First-principles data

Na4SeO5 [I4] by DFT-r2SCAN -> hole effective mass in the ab plane 18 m0, hole mass parallel to the c-axis 32 m0